DFT results

At the PBE level, gallium(III) nitride (space group P6₃mc) (+4.5% biaxial strain in the (0001) plane) shows a lattice constant a of 3.364 Å and a lattice constant c of 5.143 Å. In experiments on unstrained GaN (hexagonal, P63mc), a = 3.189, c = 5.182 Å (300 K).
At the PBE+D3 level, CaGa₂P₂(112̄0) surface (space group P6₃/mmc) (thickness t = 7.7 Å) shows an electron affinity of 3.6 eV.
According to LDA, CSi₃(112̄0) surface (space group P3m1) (thickness t = 10.1 Å) has a density of states within about 0.2 eV of the Fermi level of 0.138 states/eV per atom.
At the PBE level, the (110) surface of B2 FeCo (space group Pm-3m) (8.0 Å film) shows a net magnetic moment of 2.3 μB/atom.